Calculated properties

PBEsol (partly with r²SCAN force constants) + T-matrix and Boltzmann transport run on AlSb (aluminum antimonide) [F-43m, #216], point defect Ge_Al, charge state -1, Ge relaxed off-center, resembling an interstitial–vacancy pair, free-carrier scattering neglected (remark: the same calculation in r2SCAN missed its lab check on dopants that give free carriers; the defect's scattering is probably a little low; from a small supercell, whose images affect the defect strongly) finished: threshold defect concentration (lowering the lattice thermal conductivity at 300 K by 10%) = 2.8e+18 cm⁻³, threshold defect concentration (lowering the lattice thermal conductivity at 300 K by 50%) = 4.5e+19 cm⁻³
PBEsol (partly with r²SCAN force constants) + T-matrix and Boltzmann transport run on ZnInGaO₄ (indium gallium zinc oxide) [R3m, #160], point defect Sr_Zn, ordered structure, neutral defect, directionally averaged (remark: the same calculation in r2SCAN missed its lab check; the real, disordered material conducts heat much less well) finished: threshold defect concentration (lowering the lattice thermal conductivity at 300 K by 10%) = 1.3e+19 cm⁻³, threshold defect concentration (lowering the lattice thermal conductivity at 300 K by 50%) = 3.3e+20 cm⁻³
HSE06 (partly with r²SCAN force constants) + T-matrix and Boltzmann transport run on wurtzite AlN [P63mc], interstitial Co, charge -1, no free-carrier scattering, averaged over directions (remark: the same calculation in r2SCAN missed its lab check on dopants that give free carriers; the defect's scattering is probably a little low; from a small supercell, whose images affect the defect strongly) finished: threshold defect concentration (lowering the lattice thermal conductivity at 300 K by 10%) = 3.9e+18 cm⁻³, threshold defect concentration (lowering the lattice thermal conductivity at 300 K by 50%) = 5.9e+19 cm⁻³
HSE06 (partly with r²SCAN force constants) + T-matrix and Boltzmann transport run on 4H-silicon carbide [P6₃mc, #186], point defect Fᵢ, 4H phase, defects with charge +1, ignoring phonon scattering by free carriers, mean over crystal directions (remark: the same calculation in r2SCAN missed its lab check on dopants that give free carriers; the defect's scattering is probably a little low; rough, as an atom is too loosely held to be harmonic) finished: threshold defect concentration (lowering the lattice thermal conductivity at 300 K by 10%) = 7.8e+18 cm⁻³, threshold defect concentration (lowering the lattice thermal conductivity at 300 K by 50%) = 1.5e+20 cm⁻³